Simulation summary

Q: What does r²SCAN+rVV10 shifted to the HSE06 gap give for Rb3Ba2NpTe6 (C2/m)?
A: The n_∞ is 2.77, the optical dielectric constant is 7.66, the refractive index at 589 nm is 2.38, the Δn(λ → ∞) is 0.222, the double refraction for 589 nm light is 0.807 and the direct optical absorption onset E_onset at 1 μm⁻¹ is 0.68 eV.

Q: What does r²SCAN+rVV10 shifted to the HSE06 gap give for C11H17ClPd (P-1)?
A: The n_∞ is 1.81, the optical dielectric constant is 3.29, the refractive index at 589 nm is 1.86, the Δn(λ → ∞) is 0.141, the double refraction for 589 nm light is 0.171 and the Abbe number is 27.

Q: What does r²SCAN shifted to the HSE06 gap give for K5Tl3O (Cmcm)?
A: The n_∞ is 3.87, the optical dielectric constant is 15.0, the refractive index at 589 nm is 2.67, the Δn(λ → ∞) is 1.005, the double refraction for 589 nm light is 1.300 and the direct optical absorption onset E_onset at 1 μm⁻¹ is 0.71 eV.

Task: estimate the r²SCAN shifted to the HSE06 gap result for Ba2BiScO6 (Fm-3m).
Answer: n_∞ 2.07, optical dielectric constant 4.27, refractive index at 589 nm 2.12, Abbe number 25, direct optical absorption onset E_onset at 1 μm⁻¹ 3.98 eV and theoretical onset–gap separation (E_onset − E_gap) 0.52 eV

Q: What does r²SCAN+U+rVV10 shifted to the HSE06 gap give for NaMg2MnBr8 (P2/m)?
A: The n_∞ is 2.21, the optical dielectric constant is 4.90, the refractive index at 589 nm is 1.84, the Δn(λ → ∞) is 0.550, the double refraction for 589 nm light is 0.217 and the direct optical absorption onset E_onset at 1 μm⁻¹ is 1.21 eV.

Q: What does r²SCAN+rVV10 shifted to the HSE06 gap give for AuPuBr4 (C2/c)?
A: The n_∞ is 1.92, the optical dielectric constant is 3.67, the refractive index at 589 nm is 1.96, the Δn(λ → ∞) is 0.192, the double refraction for 589 nm light is 0.213 and the Abbe number is 26.

Q: What does r²SCAN+rVV10 shifted to the HSE06 gap give for C24H42Br2N2S2Si2 (P-1)?
A: The n_∞ is 1.76, the optical dielectric constant is 3.09, the refractive index at 589 nm is 1.81, the Δn(λ → ∞) is 0.239, the double refraction for 589 nm light is 0.325 and the Abbe number is 15.

Q: What does r²SCAN shifted to the HSE06 gap give for Na(ClO2)F2 (Cmcm)?
A: The n_∞ is 1.61, the optical dielectric constant is 2.60, the refractive index at 589 nm is 1.65, the Δn(λ → ∞) is 0.318, the double refraction for 589 nm light is 0.367 and the Abbe number is 24.

Q: What does r²SCAN shifted to the HSE06 gap give for K2Hg(SeO3)2 (R-3m)?
A: The n_∞ is 1.83, the optical dielectric constant is 3.34, the refractive index at 589 nm is 1.86, the Δn(λ → ∞) is 0.134, the double refraction for 589 nm light is 0.146 and the Abbe number is 31.

Q: What does r²SCAN+rVV10 shifted to the HSE06 gap give for C6H4Cl2N2Ni (Pnma)?
A: The n_∞ is 1.80, the optical dielectric constant is 3.25, the refractive index at 589 nm is 1.85, the Δn(λ → ∞) is 0.318, the double refraction for 589 nm light is 0.349 and the Abbe number is 25.

Q: What does r²SCAN+rVV10 shifted to the HSE06 gap give for C22H16CoN14S2 (P-1)?
A: The n_∞ is 1.79, the optical dielectric constant is 3.20, the refractive index at 589 nm is 1.82, the Δn(λ → ∞) is 0.295, the double refraction for 589 nm light is 0.319 and the Abbe number is 32.

Q: What does r²SCAN+rVV10 shifted to the HSE06 gap give for Cs2Y2ZrSe6 (C2/m)?
A: The n_∞ is 2.36, the optical dielectric constant is 5.55, the refractive index at 589 nm is 2.58, the Δn(λ → ∞) is 0.163, the double refraction for 589 nm light is 0.272 and the direct optical absorption onset E_onset at 1 μm⁻¹ is 2.86 eV.

Q: What does r²SCAN+rVV10 shifted to the HSE06 gap give for CsCeCuS3 (Cmcm)?
A: The n_∞ is 2.46, the optical dielectric constant is 6.06, the refractive index at 589 nm is 3.08, the Δn(λ → ∞) is 0.420, the double refraction for 589 nm light is 1.084 and the direct optical absorption onset E_onset at 1 μm⁻¹ is 1.99 eV.

Q: What does r²SCAN+rVV10 shifted to the HSE06 gap give for C30H30N2O16Y2 (P-1)?
A: The n_∞ is 1.72, the optical dielectric constant is 2.95, the refractive index at 589 nm is 1.76, the Δn(λ → ∞) is 0.059, the double refraction for 589 nm light is 0.067 and the Abbe number is 24.

Task: estimate the r²SCAN shifted to the HSE06 gap result for YPO4 (yttrium phosphate) (Cmcm).
Answer: n_∞ 1.73, optical dielectric constant 2.98, refractive index at 589 nm 1.74, Δn(λ → ∞) 0.063, double refraction for 589 nm light 0.066 and Abbe number 70
Experimentally, YPO4 (xenotime) has a refractive index of 1.72 (at 589 nm, mineral). Experimentally, YPO4 (xenotime, I41/amd) has a size of the birefringence of 0.095 (at 589 nm).

Q: What does r²SCAN shifted to the HSE06 gap give for Gd4N2Se3 (C2/m)?
A: The n_∞ is 2.53, the optical dielectric constant is 6.40, the refractive index at 589 nm is 2.72, the Δn(λ → ∞) is 0.065, the double refraction for 589 nm light is 0.105 and the direct optical absorption onset E_onset at 1 μm⁻¹ is 2.85 eV.

Q: What does r²SCAN shifted to the HSE06 gap give for LiMnAlH6 (P21/c)?
A: The n_∞ is 2.12, the optical dielectric constant is 4.51, the refractive index at 589 nm is 2.27, the Δn(λ → ∞) is 0.279, the double refraction for 589 nm light is 0.420 and the direct optical absorption onset E_onset at 1 μm⁻¹ is 2.72 eV.

Q: What does r²SCAN+rVV10 shifted to the HSE06 gap give for C4H8F4O2Te (C2/c)?
A: The n_∞ is 1.62, the optical dielectric constant is 2.63, the refractive index at 589 nm is 1.64, the Δn(λ → ∞) is 0.057, the double refraction for 589 nm light is 0.066 and the Abbe number is 47.

Task: estimate the r²SCAN+rVV10 shifted to the HSE06 gap result for TlAsO2 (Cc).
Answer: n_∞ 2.20, optical dielectric constant 4.83, refractive index at 589 nm 2.30, Δn(λ → ∞) 0.086, double refraction for 589 nm light 0.105 and Abbe number 16

Task: estimate the r²SCAN shifted to the HSE06 gap with spin–orbit coupling result for KBiGeTe3 (P3m1).
Answer: n_∞ 4.38, optical dielectric constant 19.2, refractive index at 589 nm 5.42, Δn(λ → ∞) 0.737, double refraction for 589 nm light 0.175 and direct optical absorption onset E_onset at 1 μm⁻¹ 0.92 eV

Task: estimate the r²SCAN shifted to the HSE06 gap result for CsIrNbO6 (Imma).
Answer: n_∞ 2.67, optical dielectric constant 7.10, refractive index at 589 nm 2.59, Δn(λ → ∞) 0.411, double refraction for 589 nm light 0.047 and direct optical absorption onset E_onset at 1 μm⁻¹ 1.40 eV

Q: What does r²SCAN shifted to the HSE06 gap give for AgPaSiO5 (C2/c)?
A: The n_∞ is 1.85, the optical dielectric constant is 3.42, the refractive index at 589 nm is 1.88, the Δn(λ → ∞) is 0.054, the double refraction for 589 nm light is 0.059 and the Abbe number is 36.

Task: estimate the r²SCAN+rVV10 shifted to the HSE06 gap result for La4N2SeS2 (C2/m).
Answer: n_∞ 2.53, optical dielectric constant 6.38, refractive index at 589 nm 2.73, Δn(λ → ∞) 0.090, double refraction for 589 nm light 0.109 and direct optical absorption onset E_onset at 1 μm⁻¹ 2.34 eV

Task: estimate the r²SCAN+rVV10 shifted to the HSE06 gap result for PbSn3Cl8 (Pm-3m).
Answer: n_∞ 2.18, optical dielectric constant 4.73, refractive index at 589 nm 2.26, Abbe number 18, direct optical absorption onset E_onset at 1 μm⁻¹ 4.33 eV and theoretical onset–gap separation (E_onset − E_gap) 0.81 eV

Task: estimate the r²SCAN shifted to the HSE06 gap with spin–orbit coupling result for LaHAt2 (P63/mmc).
Answer: n_∞ 2.43, optical dielectric constant 5.91, refractive index at 589 nm 2.62, Δn(λ → ∞) 0.014, double refraction for 589 nm light 0.012 and Abbe number 9.3

Q: What does r²SCAN+rVV10 shifted to the HSE06 gap give for K3CeTb2S6 (C2/m)?
A: The n_∞ is 2.01, the optical dielectric constant is 4.03, the refractive index at 589 nm is 2.06, the Δn(λ → ∞) is 0.091, the double refraction for 589 nm light is 0.105 and the Abbe number is 25.

Task: estimate the r²SCAN+rVV10 shifted to the HSE06 gap result for RbTmS2 (R-3m).
Answer: n_∞ 2.14, optical dielectric constant 4.58, refractive index at 589 nm 2.23, Δn(λ → ∞) 0.075, double refraction for 589 nm light 0.094 and Abbe number 17

Q: What does r²SCAN+U+rVV10 shifted to the HSE06 gap give for MoOF3 (molybdenum oxytrifluoride) (Cm)?
A: The n_∞ is 2.13, the optical dielectric constant is 4.55, the refractive index at 589 nm is 2.54, the Δn(λ → ∞) is 0.477, the double refraction for 589 nm light is 1.324 and the direct optical absorption onset E_onset at 1 μm⁻¹ is 1.99 eV.

Q: What does r²SCAN shifted to the HSE06 gap give for PbBe2(BO3)2 (P-1)?
A: The n_∞ is 1.82, the optical dielectric constant is 3.31, the refractive index at 589 nm is 1.85, the Δn(λ → ∞) is 0.051, the double refraction for 589 nm light is 0.054 and the Abbe number is 40.

Q: What does r²SCAN+U shifted to the HSE06 gap give for MnTaWO6 (P42nm)?
A: The n_∞ is 2.46, the optical dielectric constant is 6.03, the refractive index at 589 nm is 2.90, the Δn(λ → ∞) is 0.101, the double refraction for 589 nm light is 0.507 and the direct optical absorption onset E_onset at 1 μm⁻¹ is 1.78 eV.

Q: What does r²SCAN+U shifted to the HSE06 gap give for BaZnMnF7 (P21/c)?
A: The n_∞ is 1.56, the optical dielectric constant is 2.43, the refractive index at 589 nm is 1.57, the Δn(λ → ∞) is 0.067, the double refraction for 589 nm light is 0.072 and the Abbe number is 54.

Task: estimate the r²SCAN+rVV10 shifted to the HSE06 gap result for SbSeI (Pnma).
Answer: n_∞ 3.23, optical dielectric constant 10.4, refractive index at 589 nm 4.05, Δn(λ → ∞) 0.565, double refraction for 589 nm light 0.963 and direct optical absorption onset E_onset at 1 μm⁻¹ 2.10 eV